Calculated properties

Within HSE06 on r2SCAN geometries, an In atom (neighbours O at 2.09, 2.15, 2.21 and 2.32 Å; nearest metal Ga at 3.00 Å; 2.01 Å from the defect) with the most spin in its sphere at an O vacancy (charge +1; the missing O was bonded to 2 In and 1 Ga; nearest metals In at 2.0 Å, In at 2.2 Å, Ga at 2.8 Å, Zn at 3.8 Å and Zn at 4.0 Å) in low-density amorphous InGaZnO4 (5.53 g/cm³) (remark: a learned potential made the glass; this form is never the stable one in HSE06) is found to have a Ns↑ − Ns↓ in the atom's PAW sphere of 0.135 electrons, a p-orbital spin population in the atom's PAW sphere of 0.077 electrons and a d-projected spin population within the atomic PAW sphere of 0.008 electrons.